clean copper (111) surface, reaction C6H5S* + H2 → PhSH + H* at a full inhibitor layer of benzenethiol (bound by PhSH → C6H5S* + ½ H2; 5.4 per nm²), simulation cell cross-section 1.48 nm²
functional: r²SCAN+rVV10
Bader charge of the reacting S atom at the transition state: -0.31 e

clean tungsten (110) surface, reaction CH3S* + H2O → MeSH + OH* at a full inhibitor layer of methanethiol (bound by MeSH → CH3S* + ½ H2; 8.1 per nm²), simulation cell cross-section 1.48 nm²
functional: r²SCAN+rVV10
remark: other bonds change too
Bader charge of the reacting S atom at the transition state: -0.48 e
Bader charge of the reacting O atom at the transition state: -1.21 e
Bader charge of the reacting H atom at the transition state: 0.36 e

clean TiN(100) surface, reaction [C2H5S2]* + Ru(tmm)(CO)3 → [C2H5S2]Ru(tmm)(CO)2* + CO (Ru(tmm)(CO)3 = tricarbonyl(trimethylenemethane)ruthenium) at a full inhibitor layer of 1,2-ethanedithiol (bound by ethanedithiol → C2H5S2* + ½ H2; 3.4 per nm²), simulation cell cross-section 1.78 nm²
functional: r²SCAN+rVV10
remark: an unconfirmed saddle; its electronic state is in doubt; the reference layer relaxed to a lower form
Bader charge of the reacting S atom at the transition state: -0.51 e
Bader charge of the reacting Ru atom at the transition state: 0.83 e
Bader charge of the reacting C atom at the transition state: 1.15 e